DFT results

Cu3Co2Mo3 (space group R32, No. 155)
functional: vdW-DF2
remark: doubtful: it includes the strain energy of another functional's geometry
formation energy from the elements: 0.4 eV per atom

SnGe11 (space group C222, No. 21)
functional: r²SCAN
length of lattice vector a: 5.753 Å
unit cell dimension b: 17.25 Å
lattice parameter c: 5.753 Å
theoretical density: 5.338 g/cm^3
mean NN distance: 2.476 Å

Bi3Al2Ga (space group P3m1, No. 156), on the lattice of GaAl2Sb3
functional: PBEsol
computed VBM–CBM gap: 0.0 eV

GaInMn2La6S14 (space group P3, No. 143), spins alternating (0001) planes
functional: HISS
mean atomic volume: 23 Å^3/atom

V4Mn (space group I4/m)
functional: HSE06
incompressibility: 230 GPa

Ga3Pt12Ir (space group P4/mmm, No. 123)
functional: r²SCAN
computed VBM–CBM gap: 0.0 eV

In3Rh (space group Cmcm, No. 63), at 4 GPa
functional: OFR2
remark: doubtful: it includes the strain energy of another functional's geometry
enthalpy difference with respect to the P42/mnm structure: -6.43 meV/atom

HfLiNO (space group Pmmn, No. 59)
functional: HSE06
computed lowest direct band-gap energy E_dir: 3.163 eV

Al3Co3Ti2 (space group P4mm, No. 99)
functional: MACE-MPA-0 (machine-learned potential)
c44: 84.02 GPa
Hill-averaged Poisson ratio: 0.288
speed of sound (longitudinal, polycrystalline): 6.493 km/s
polycrystalline shear wave velocity: 3.541 km/s
elastic-constant Debye temperature TD: 494.4 K

Ti3WZrC5 (space group R3m, No. 160)
functional: r²SCAN
mean atomic volume: 11 Å^3/atom

Tl2Ni2PtIrTi2 (space group P-4m2, No. 115)
functional: PET-OMat-S (machine-learned potential)
remark: without LO-TO splitting
highest phonon wavenumber at q = 0 (without LO–TO splitting): 249 1/cm

OsKOCl4 (space group C2/m, No. 12), +1.6% uniaxial strain along [010]
functional: r²SCAN+D3(BJ)
remark: doubtful: the k-mesh, or the interpolation on it, may be too coarse
maximum local spin moment: 0.671 Bohr magnetons